r2SCAN predicts that Sn3Nb12Sb (#47) (partner: MgO(001), face: (1 1 0)) has a work of adhesion to MgO(001) by r2SCAN of 1.21 J/m² and a wetting ratio with MgO(001) by r2SCAN of 0.29.
r2SCAN+rVV10 predicts that Pnnm NiSb2(010) on R-3m MgAl2Se4(0001) has a shortest distance across of 3.53 Å and an interface dipole of 0.263 eV.
r2SCAN+rVV10 gives Fm-3m HoAs(100) on P4/nmm LaCuOSe(102) a shortest distance across of 2.20 Å and an interface dipole of 0.549 eV.
r2SCAN+rVV10 predicts that CsAu(110) covered by SrGa4(112) has a shortest distance across of 2.55 Å and an interface dipole of 1.61 eV.
r2SCAN+rVV10 with HSE06 band edges predicts that ThO2(111) covered by bcc W(111) (remark: this method failed a lab check: a barrier's change between two metals on one substrate) has an electron barrier of 1.54 eV and a hole barrier of 4.49 eV.
HSE06 with r2SCAN's spin-orbit shift gives the YOBr/GeBi2Te4 vdW heterojunction a calculated upper sheet's gap of 5.89 eV.
r2SCAN gives a (100)-oriented surface of Fe4PrB4 (#86) a work function of 2.8 eV.
r2SCAN+rVV10 predicts that YScO3(001) covered by CaZrO3(001) has a work of separation of 3.22 J/m², a shortest distance across of 2.08 Å and an interface dipole of -0.116 eV.
r2SCAN+rVV10 with HSE06 band edges predicts that Ba4Ta2O9(10-12) deposited on AlN(10-10), lattice match 3 has a valence offset (film less substrate) of -1.04 eV and a conduction offset (film less substrate) of -1.09 eV.
r2SCAN+rVV10 gives CdSnP2(110) covered by cubic CdS(110) a work of separation of 1.32 J/m², a shortest distance across of 2.49 Å and an interface dipole of 0.115 eV.
HSE06 with r2SCAN's spin-orbit shift gives the WSSe/MoTeSe vdW heterojunction a calculated lower sheet's gap of 1.59 eV and a calculated upper sheet's gap of 1.90 eV.
r2SCAN+rVV10 with HSE06 band edges predicts that BaMg2Bi2(0001) deposited on Ge(111) has a valence offset (film less substrate) of 0.269 eV and a conduction offset (film less substrate) of 0.168 eV.
r2SCAN+rVV10 with HSE06 band edges predicts that GeS(100) deposited on ScAl3N4(010) [wurtzite (11-20)], lattice match 2 has a valence offset (film less substrate) of 2.13 eV and a conduction offset (film less substrate) of -1.22 eV.
r2SCAN+rVV10 gives CaCN2(11-20) covered by cubic TaN(100) a shortest distance across of 2.34 Å and an interface dipole of 1.40 eV.
a dielectric-dependent hybrid + spin-orbit coupling predicts that the NaTaO3–SrHfO3 heterointerface, coherently strained to (001)-oriented KTaO3 (remark: this method failed a lab check: barrier for electrons) has an electron barrier from the first layer into the second of 2.01 eV.
r2SCAN+rVV10 gives YAlO3(100) covered by Y3TaO7(100) a work of separation of 1.81 J/m², a shortest distance across of 1.91 Å and an interface dipole of -1.88 eV.